DFT results

## HfTi2O6 [C2]
LDA+U results
energy of mixing from HfO2 and TiO2 in the C2/m structure: 12.03 meV/atom

## Hf₂O₆Ti [No. 12]
HSE06 results
remark: doubtful: it includes the strain energy of another functional's geometry
energy of mixing from HfO2 and TiO2 in the C2/m structure: 9.698 meV/atom